Relaxed structures from a DFT study of SiHF3 adsorbed on Si-terminated HfSi(210) (axes b < c < a)

They can include metastable forms and reference structures, such as a clean host or a free molecule. Learned potentials proposed many of the starting structures, and made any amorphous part.

A slab (F3HHf24Si25), relaxed in rev-vdW-DF2 with the first 20 atoms held:
53
Lattice="11.48 0 0 -4.7718 9.3161 0 0 0 22.5" pbc="T T F"
Si 0.788 1.233 6
Si 4.815 4.577 6
Si -1.598 5.891 6
Si 2.429 9.235 6
Hf 9.566 1.217 6.156
Hf 3.223 2.393 6.156
Hf 7.18 5.875 6.156
Hf 0.837 7.051 6.156
Hf 6.514 2.595 6.669
Hf 0.172 3.771 6.669
Hf 4.129 7.253 6.669
Hf -2.214 8.428 6.669
Si 4.923 0.411 6.825
Si 8.95 3.754 6.825
Si 2.537 5.069 6.825
Si 6.564 8.412 6.825
Si 2.329 3.303 8.543
Si 7.395 4.618 8.543
Si -0.057 7.961 8.543
Si 5.009 9.276 8.543
Hf 0.738 1.11 8.758
Hf 4.685 4.609 8.756
Hf -1.642 5.767 8.756
Hf 2.291 9.266 8.762
Hf 4.036 1.342 9.229
Hf 9.169 2.482 9.248
Hf 1.648 6.001 9.229
Hf 6.793 7.15 9.247
Si 0.074 3.762 9.348
Si 6.456 2.524 9.383
Si 4.069 7.181 9.35
Si -2.305 8.426 9.357
Hf 2.234 3.342 11.168
Hf 7.375 4.537 11.19
Hf 4.988 9.187 11.189
Si -0.155 2.085 11.338
Si -2.548 6.739 11.31
Si 2.591 7.94 11.307
Hf -0.147 8.034 11.287
Si 4.965 3.322 11.353
Hf 1.563 0.087 11.631
Hf -0.789 4.75 11.633
Hf 4.365 5.895 11.624
Hf 6.731 1.219 11.751
Si 3.897 1.265 11.99
Si 1.641 5.815 12.022
Si 9.053 2.56 12.055
Si 6.661 7.195 12.066
H -0.432 7.715 13.208
Si 0.611 8.849 13.78
F 6.554 0.854 13.889
F 1.524 7.826 14.625
F 4.368 0.142 14.87

A slab (F3HHf24Si25), relaxed in rev-vdW-DF2 with the first 20 atoms held:
53
Lattice="11.48 0 0 -4.7718 9.3161 0 0 0 22.5" pbc="T T F"
Si 0.788 1.233 6
Si 4.815 4.577 6
Si -1.598 5.891 6
Si 2.429 9.235 6
Hf 9.566 1.217 6.156
Hf 3.223 2.393 6.156
Hf 7.18 5.875 6.156
Hf 0.837 7.051 6.156
Hf 6.514 2.595 6.669
Hf 0.172 3.771 6.669
Hf 4.129 7.253 6.669
Hf -2.214 8.428 6.669
Si 4.923 0.411 6.825
Si 8.95 3.754 6.825
Si 2.537 5.069 6.825
Si 6.564 8.412 6.825
Si 2.329 3.303 8.543
Si 7.395 4.618 8.543
Si -0.057 7.961 8.543
Si 5.009 9.276 8.543
Hf 2.301 9.274 8.739
Hf 0.744 1.109 8.763
Hf 4.692 4.607 8.761
Hf -1.645 5.768 8.755
Hf 4.025 1.335 9.23
Hf 9.175 2.493 9.233
Hf 1.644 6.003 9.238
Hf 6.795 7.137 9.248
Si 4.071 7.184 9.343
Si -2.309 8.413 9.343
Si 6.456 2.513 9.422
Si 0.075 3.768 9.359
Hf 2.252 3.361 11.173
Hf 7.352 4.54 11.215
Hf -0.152 8.004 11.174
Hf 5.033 9.156 11.174
Si -0.088 2.076 11.327
Si -2.526 6.727 11.331
Si 2.574 7.99 11.297
Si 4.95 3.319 11.363
Hf 1.583 0.067 11.62
Hf 4.362 5.905 11.613
Hf -0.747 4.776 11.685
Si 9.069 2.447 11.935
Si 3.921 1.214 12.03
Hf 6.678 1.2 11.964
Si 1.634 5.892 12.057
Si 6.66 7.19 12.057
F 6.83 1.205 13.894
Si 8.991 3.485 13.966
F 7.673 4.434 14.036
F -1.231 4.611 13.97
H 9.126 2.819 15.284

A slab (F3HHf24Si25), relaxed in rev-vdW-DF2 with the first 20 atoms held:
53
Lattice="11.48 0 0 -4.7718 9.3161 0 0 0 22.5" pbc="T T F"
Si 0.788 1.233 6
Si 4.815 4.577 6
Si -1.598 5.891 6
Si 2.429 9.235 6
Hf 9.566 1.217 6.156
Hf 3.223 2.393 6.156
Hf 7.18 5.875 6.156
Hf 0.837 7.051 6.156
Hf 6.514 2.595 6.669
Hf 0.172 3.771 6.669
Hf 4.129 7.253 6.669
Hf -2.214 8.428 6.669
Si 4.923 0.411 6.825
Si 8.95 3.754 6.825
Si 2.537 5.069 6.825
Si 6.564 8.412 6.825
Si 2.329 3.303 8.543
Si 7.395 4.618 8.543
Si -0.057 7.961 8.543
Si 5.009 9.276 8.543
Hf 2.302 9.268 8.745
Hf 0.745 1.109 8.764
Hf 4.679 4.606 8.761
Hf -1.644 5.767 8.77
Hf 4.024 1.337 9.234
Hf 9.175 2.488 9.233
Hf 1.638 6.003 9.235
Hf 6.792 7.143 9.246
Si 6.451 2.521 9.349
Si 0.084 3.761 9.365
Si 4.066 7.176 9.354
Si -2.311 8.416 9.378
Hf 7.383 4.526 11.187
Hf -0.139 7.98 11.175
Hf 4.994 9.181 11.183
Si -0.174 2.073 11.293
Hf 2.237 3.3 11.276
Si 2.575 7.98 11.336
Si 4.977 3.309 11.352
Si -2.532 6.736 11.362
Hf 6.779 1.242 11.615
Hf -0.796 4.752 11.647
Hf 4.361 5.899 11.631
Hf 1.598 0.111 11.75
Si 4.092 1.153 11.992
Si 1.593 5.892 12.027
Si 6.649 7.181 12.049
Si 9.06 2.539 12.061
H 2.33 3.716 13.185
Si 1.904 2.241 13.758
F 1.476 0.539 13.892
F 0.592 2.766 14.539
F 3.058 2.196 14.876

A slab (F3HHf24Si25), relaxed in rev-vdW-DF2 with the first 20 atoms held:
53
Lattice="11.48 0 0 -4.7718 9.3161 0 0 0 22.5" pbc="T T F"
Si 0.788 1.233 6
Si 4.815 4.577 6
Si -1.598 5.891 6
Si 2.429 9.235 6
Hf 9.566 1.217 6.156
Hf 3.223 2.393 6.156
Hf 7.18 5.875 6.156
Hf 0.837 7.051 6.156
Hf 6.514 2.595 6.669
Hf 0.172 3.771 6.669
Hf 4.129 7.253 6.669
Hf -2.214 8.428 6.669
Si 4.923 0.411 6.825
Si 8.95 3.754 6.825
Si 2.537 5.069 6.825
Si 6.564 8.412 6.825
Si 2.329 3.303 8.543
Si 7.395 4.618 8.543
Si -0.057 7.961 8.543
Si 5.009 9.276 8.543
Hf 4.687 4.615 8.744
Hf -1.647 5.765 8.745
Hf 0.734 1.103 8.764
Hf 2.303 9.279 8.756
Hf 4.027 1.341 9.243
Hf 9.173 2.489 9.243
Hf 1.642 5.993 9.225
Si 0.07 3.755 9.341
Hf 6.792 7.136 9.251
Si -2.31 8.418 9.348
Si 6.447 2.531 9.359
Si 4.062 7.179 9.389
Hf 2.23 3.352 11.179
Hf 7.362 4.55 11.181
Hf -0.151 8.011 11.179
Si -0.152 2.083 11.342
Si 4.938 3.331 11.341
Si -2.494 6.733 11.315
Si 2.52 7.984 11.308
Hf 4.979 9.141 11.306
Hf 1.595 0.088 11.632
Hf 6.726 1.254 11.636
Hf -0.797 4.733 11.622
Hf 4.365 5.919 11.732
Si 9.023 2.588 12.016
Si 1.566 5.871 12.024
Si 6.751 7.16 12.021
Si 3.984 1.207 12.063
H 9.717 0.253 13.212
Si 4.614 8.062 13.772
F 4.289 6.339 13.891
F 3.243 8.507 14.502
F 5.725 8.087 14.931

A slab (F3HHf24Si25), relaxed in rev-vdW-DF2 with the first 20 atoms held:
53
Lattice="11.48 0 0 -4.7718 9.3161 0 0 0 22.5" pbc="T T F"
Si 0.788 1.233 6
Si 4.815 4.577 6
Si -1.598 5.891 6
Si 2.429 9.235 6
Hf 9.566 1.217 6.156
Hf 3.223 2.393 6.156
Hf 7.18 5.875 6.156
Hf 0.837 7.051 6.156
Hf 6.514 2.595 6.669
Hf 0.172 3.771 6.669
Hf 4.129 7.253 6.669
Hf -2.214 8.428 6.669
Si 4.923 0.411 6.825
Si 8.95 3.754 6.825
Si 2.537 5.069 6.825
Si 6.564 8.412 6.825
Si 2.329 3.303 8.543
Si 7.395 4.618 8.543
Si -0.057 7.961 8.543
Si 5.009 9.276 8.543
Hf 0.738 1.11 8.758
Hf 4.685 4.609 8.756
Hf -1.642 5.767 8.756
Hf 2.291 9.265 8.762
Hf 4.036 1.342 9.229
Hf 9.168 2.482 9.248
Hf 1.648 6.001 9.229
Hf 6.793 7.149 9.247
Si 0.074 3.762 9.348
Si 6.456 2.524 9.383
Si 4.069 7.18 9.35
Si -2.305 8.427 9.357
Hf 2.235 3.342 11.168
Hf 7.375 4.537 11.19
Hf 4.989 9.186 11.188
Si -0.155 2.085 11.338
Si -2.548 6.738 11.309
Si 2.592 7.939 11.306
Hf -0.147 8.034 11.288
Si 4.965 3.322 11.353
Hf 1.563 0.087 11.631
Hf -0.789 4.75 11.633
Hf 4.365 5.895 11.623
Hf 6.729 1.218 11.752
Si 3.897 1.265 11.99
Si 1.641 5.815 12.021
Si 9.053 2.559 12.055
Si 6.661 7.195 12.066
H -0.439 7.714 13.209
Si 0.608 8.848 13.781
F 6.554 0.852 13.889
F 1.518 7.825 14.629
F 4.365 0.143 14.869
